Computed values

r2SCAN-D4//ωB97X-D3(BJ) gives dissociative electron ionisation of an isolated InOF molecule giving neutral InO, F⁺ and 2 outgoing electrons (remark: not checked against measurements) a thermochemical threshold energy at 0 K of 21.63 eV.
PBEsol ΔSCF on r2SCAN+rVV10 geometries gives a surface W atom (bonded to 10 W, and to C of the adsorbate; level with the adsorbate-free surface's top heavy atom) beside intact adsorbed imidazole on bare W(110) surface (coverage 0.88 per nm²) (remark: its lab check passed, but had no case like this) a core-level W 4f7/2 binding energy (from the Fermi level, calibrated to one measured line) of 31.14 eV and a core-level W 4f7/2 binding-energy shift (relative to the substrate's own line) of -0.25 eV.
hybrid DFT (HSE06) predicts that the C-C pair ($\mathrm{C_{i}}$–$\mathrm{C_{i}}$) in diamond cubic silicon (Fd-3m) (charge -1, spin 1/2, about Cs symmetry, nucleus: C with 3 Si at 1.79 to 1.86 Å, part of the defect and with the most spin) has a principal ¹³C hyperfine value (smallest in size) of 1.90 MHz, a principal ¹³C hyperfine value (middle in size) of 3.16 MHz, a principal ¹³C hyperfine value (largest in size) of 155 MHz and a core-polarization part of the isotropic ¹³C hyperfine coupling of -59.8 MHz.
RPBE ΔSCF on r2SCAN+rVV10 geometries predicts that an In atom (bonded to 3 I) of gaseous indium triiodide (InI3) (isolated molecule) (remark: its lab check passed, but lacked some of these elements) has a core-level In 3d5/2 binding-energy shift (relative to In bonded to 3 C in gaseous InMe3) of 1.77 eV.
LAK on r2SCAN geometries predicts that a Ga atom (neighbours O at 1.84, 1.85, 1.88 and 1.92 Å; nearest metal Ga at 2.94 Å; 2.39 Å from the defect) at an O vacancy (charge +2; the missing O was bonded to 1 In and 3 Ga; nearest metals In at 2.0 Å, Ga at 2.2 Å, Ga at 2.4 Å, Ga at 2.8 Å and Ga at 3.3 Å) in amorphous In-Ga-O with In:Ga = 1:5 (remark: such values missed their lab check; a learned potential made the glass; includes a lasting rearrangement of the glass) has a quadrupole coupling C_Q of ⁷¹Ga of 27.2 MHz and a field-gradient asymmetry η of 0.19.
rev-vdW-DF2 predicts that AlI$_{4}$/θ-CuAl$_{2}$(001) (Al-terminated) (remark: an adsorbate has partly split; some starts fell apart, so it may be short-lived) has a shortest bond from adsorbate Al to surface Al of 2.54 Å, a shortest bond from adsorbate I to surface Al of 2.72 Å and a longest Al-I bond length within the adsorbate of 3.07 Å.
r2SCAN+rVV10 gives polar orthorhombic (Pca21) HfO$_{2}$ with Lu on 12.5% of the cation sites and Ta on 12.5% of the cation sites (stress-free, one quasi-random Hf24Lu4Ta4O64 cell) a density of 10.509 g/cm³ and an effective polar phonon frequency of 304 cm-1.
hybrid DFT (HSE06) gives V_O with added N near the a-Al$_{2}$O$_{3}$/a-InGaZnO$_{4}$ interface (2.4 Å into the amorphous InGaZnO4 from interface 1) (remark: one site in one model; a metastable level; the glass itself may hold the carrier; this method missed its lab check) a transition level above valence band of amorphous InGaZnO4 (0/-1) of 1.66 eV.
hybrid DFT (HSE06) predicts that a Ga vacancy defect ($\mathrm{Vac_{Ga}}$) in zinc-blende gallium arsenide (F-43m) (charge -2, spin 1/2, about C3v symmetry, nucleus: Ga with 4 As at 2.45 to 2.46 Å, 6.21 Å from the atom with the most spin, mean of 3 alike) (remark: sensitive to the k-mesh; the isotropic part lacks core polarization) has a principal ⁶⁹Ga hyperfine value (smallest in size) of 1.22 MHz, a principal ⁶⁹Ga hyperfine value (middle in size) of 1.75 MHz and a principal ⁶⁹Ga hyperfine value (largest in size) of 9.88 MHz.
a collision-limit estimate on PBE0-D3(BJ) with Lindemann falloff predicts that the gas-phase reaction CH3C(CH2)NC(CH3)NC(CH3)CH3 → CH3C(CH2)NCCH3 + CH3C(CH3)N (remark: not checked against measurements) has a log10 of an upper bound on the rate constant in s⁻¹ (300 °C, in 100 Pa of N2) of -9.5.
LAK gives Ca3Au4 (R-3) (r2SCAN structure) a ballistic conductance per area (across the (0001) plane) of 0.340 ×10¹⁵ S/m², a ballistic conductance per area (across the (10-10) plane) of 0.316 ×10¹⁵ S/m², a ballistic conductance per area (across the (11-20) plane) of 0.314 ×10¹⁵ S/m² and a ballistic conductance per area (across the (10-11) plane) of 0.343 ×10¹⁵ S/m².
r2SCAN+rVV10 predicts that the reaction CH3(g) + H* → CH4(g) (abstraction by a radical) at a surface C atom on H-covered diamond(001)-2×1 (1.01 nm² cell) has a zero-point correction to the activation barrier (from the adsorbed state) of -0.08 eV, a zero-point correction to the transition-state energy (relative to the separated reactants) of -0.04 eV, a zero-point correction to the adsorption energy before reaction of 0.04 eV and a zero-point correction to the reaction energy (from the separated reactants to the separated products) of 0.06 eV.